Calculated properties

crystal, case, method, remark, principal ⁸⁹Y hyperfine value (smallest in size) [MHz], principal ⁸⁹Y hyperfine value (middle in size) [MHz], principal ⁸⁹Y hyperfine value (largest in size) [MHz]
bixbyite Y2O3, "chlorine replacing oxygen, charge -1, spin 1, about C1 symmetry, nucleus: Y with 6 O at 2.27 to 2.33 Å, 3.62 Å from the atom with the most spin", HSE06, "hardly checked against measurements for such a metal; the orbital term is left out, and may be large; the isotropic part lacks core polarization", -11.1, -11.2, -13.3